Simulation summary

Q: What does GAM give for the (11$\bar{2}$0) face of rhombohedral CoPdSi$_{4}$ (cobalt palladium silicide) (#166) (5.8 Å slab) (remark: doubtful: the cell's symmetry or starting geometry may have kept it from a lower structure)?
A: The work function Φ is 4.7 eV.

Task: estimate the DFT-HSE06 result for the (010) face of monoclinic intermetallic MgLa$_{2}$Co$_{2}$ (#12) (11.4 Å slab).
Answer: work function Φ 3.2 eV

Q: What does r2SCAN-L give for the (110) face of tetragonal Sc$_{3}$BiTe$_{2}$ (scandium bismuth telluride) (#139) (11.7 Å slab)?
A: The work function Φ is 3.5 eV.

Task: estimate the DFT-PBEsol result for the (110) face of tetragonal intermetallic MoCo$_{2}$Al (#123) (7.6 Å slab).
Answer: work function Φ 4.7 eV